First-principles data

At the HISS level, Ba2CuTeO6 (I4/mmm) shows a maximum local spin moment of 0.833 μ_B. According to HSE, a C substitutional on O (next to 3 Al) in calcium titanate-type magnesium aluminate (6.25% C doping) (remark: doubtful: two programs disagree under PBEsol) has a maximum local spin moment of 1.048 μ_B. At the HSE12s level, the magnesium manganese indium selenide MgMnIn4Se8 (R3m) (remark: not the ground state) shows a maximum local spin moment of 4.651 μ_B. According to r2SCAN+D3(BJ), LiVSi2O6 clinopyroxene (C2/c) has a maximum local spin moment of 1.615 μ_B. At the MS1 level, the magnesium palladium carbide Mg15PdC8 (F-43m) (remark: doubtful: the moment doesn't fit the electron count, so bands are partly filled on this k-mesh) shows a maximum local spin moment of 0.414 μ_B. According to HSE, a (110) thin film of iron oxide Fe5O8 (~10 Å thick) has a maximum local spin moment of 4.064 μ_B. According to GGA-PBEsol, a (11-20)-oriented surface of lithium erbium sulfide LiErS2 (R-3m) (3.9 Å thick) has a maximum local spin moment of 2.745 μ_B. According to vdW-DF, the (001) surface of FeGeO3 clinopyroxene (C2/c) (10.0 Å film) has a maximum local spin moment of 3.608 μ_B. According to GGA-PBEsol, Re substituting for Si in β-cristobalite SiO2 (I-42d) (1 in 16) (remark: doubtful: two programs disagree under PBEsol) has a maximum local spin moment of 0.506 μ_B. At the AM05 level, the yttrium ruthenium oxide Y15RuO24 (R-3) shows a maximum local spin moment of 0.813 μ_B. At the r2SCAN+rVV10 level, the hafnium titanium vanadium oxide Hf2TiVO8 (Pmmm) shows a maximum local spin moment of 0.891 μ_B. At the TASK level, a C substitutional on N (next to 3 Al and 3 In) in ordered Sc0.5In0.25Al0.25N (R3m) (site fraction 1/16) shows a maximum local spin moment of 0.279 μ_B. At the r²SCAN level, a Cr substitutional on Bi (6-fold site) in BiO2 (bismuth dioxide) (P-1) (site fraction 1/12) (remark: doubtful) shows a maximum local spin moment of 0.889 μ_B. In the lab, DyVO4 (I41/amd) shows an ordered moment of 9 μB (for Dy, 1.85 K). At the PBEsol+U level, zircon dysprosium vanadate shows a maximum local spin moment of 4.936 μ_B. At the HISS level, a (11-20)-oriented surface of corundum-type vanadium sesquioxide (R-3c) (9.5 Å thick) shows a maximum local spin moment of 1.693 μ_B. At the r2SCAN+rVV10 level, an isolated sheet of MnS2 (manganese disulfide) (P6_3mc) (2 layers thick) shows a maximum local spin moment of 3.159 μ_B.